Q: What does DFT (r2SCAN) give for Tl2O in R-3m?
A: The calculated band-gap energy is 0.75 eV.

Q: What does DFT (r2SCAN) give for a magnesium silicon nitride(100) slab in Pna21, orthorhombic?
A: The surface energy σ is 1.89 J m⁻².

Task: estimate the r2SCAN+U result for KNa2CaFe2(PO4)3 in C2/c, monoclinic.
Answer: minimum optical vibrational frequency 58 cm⁻¹

Task: estimate the DFT (r2SCAN) result for the (10-12) face of Mn4FeGe3 (manganese iron germanide) in P-31m, trigonal.
Answer: work function 4.39 eV